a TiMo3N2(010) slab (space group Imm2, orthorhombic) (6.3 Å thin film) was studied in GGA-PBEsol, where its electron work function equals 3.90 eV.

The point defect Vac_W^0 (next to 6 S) in tungsten sulfoselenide (space group P-6m2, hexagonal) (calculated in a cell of 36 atoms) was studied in PBE+D3(BJ), where its average outward relaxation of the first-neighbor shell around the defect equals 0.017 Å and its largest host-atom relaxation distance equals 0.311 Å.

a CsTlClI(110) slab (space group P4mm, tetragonal) (14.1 Å thin film) was studied in GGA-PBE, where its surface energy σ equals 0.07 J m⁻².

In the lab, the (110) surface of GaAs (F-43m) shows a surface energy of 0.86 J/m² (zinc-blende, (110) face). Within PET-OMAD-S+D3(BJ) (machine-learned potential), the (110) surface of zinc-blende GaAs (space group F-43m) (16.1 Å film) is found to have a surface energy σ of 0.94 J m⁻².